With DD-PBE0 on r2SCAN geometries, we obtain for interstitial Ga in Si-rich a-SiN:H (13 at.% H) (charge +1, mean over cells) (remark: not checked against measurements; the glass is a bond-switching model) a barrier to diffuse 10 Å from its lowest-energy site of 1.90 eV. With DD-PBE0 on r2SCAN geometries, we obtain for an Co atom inserted into amorphous Al2SiO5 (charge +2, mean over cells) (remark: not checked against measurements; a learned potential made the glass) a barrier to diffuse 10 Å from its lowest-energy site of 2.49 eV. With PBEsol on r2SCAN geometries, we obtain for an extra Mo atom in amorphous SiOₓ with x = 1.75 (charge 0, mean over cells) (remark: not checked against measurements; the glass is a bond-switching model) a barrier to diffuse 10 Å from its lowest-energy site of 2.05 eV. Calculations on an La atom inserted into amorphous Zr2Al2O7 (charge +3, mean over cells) with r2SCAN (remark: not checked against measurements; a learned potential made the glass; a lower path may be missing) yield a barrier to diffuse 10 Å from its lowest-energy site of 6.06 eV.